First-principles data

r²SCAN+rVV10 predicts that polar orthorhombic (Pca21) HfO2 with Zr on 75% of the cation sites, with the dopants filling adjacent cation planes in turn, normal to the polar phase's b axis (stress-free, Zr24Hf8O64 cell, single domain, axis 1 the long one and 3 along the polarization as counted from fluorite) has a clamped-ion term e33^(0) of 0.65 C m⁻², a piezoelectric tensor component e33, internal-displacement contribution of -2.25 C m⁻² and a C33 at fixed internal atomic coordinates of 430 GPa.